YScPb (100) surface (space group I4/mmm, tetragonal), t_film = 9.0 Å | r2SCAN | WF 3.6 eV
Sr3GaP3 (space group Cmce), neutral Sr vacancy (7-fold site), 28-atom cell | HSEsol (remark: doubtful) | total spin moment per cell 0.500 Bohr magnetons | highest spin moment of any atom 0.061 Bohr magnetons
Ti2Mo2CN (space group I-4m2), (100) surface, 6.4 Å film | PBE | mean nearest-neighbor separation 2.017 Å | z_max − z_min of the slab's atomic positions 4.635 Å | closest atom–atom distance 1.971 Å
fluorite-type cobalt disilicide (space group Fm-3m, cubic) | PBEsol | DOS within ~0.2 eV of EF 0.346 states/eV per atom | mean Fermi speed 7.450 10⁵ m/s
ordered Mg0.2Hg0.2Zn0.6S (space group Cm, monoclinic) | PBE | lattice parameter a 6.845 Å | b lattice parameter 3.952 Å | c-axis length 16.44 Å
InGaSSe (space group R3m) | PBE+D3(BJ) | second-order elastic constant C13 12.79 GPa | second-order elastic constant C33 37.51 GPa | second-order elastic constant C44 11.42 GPa
ordered NiGe0.5Si0.5 (010) surface (space group P21/m, monoclinic), t_film = 10.1 Å | PBEsol | WF 4.8 eV
Sb2OS2 (space group C2/m), sheet, 2 layers | rev-vdW-DF2 (remark: doubtful) | orientationally averaged effective hole mass (harmonic average) 1.209 m_e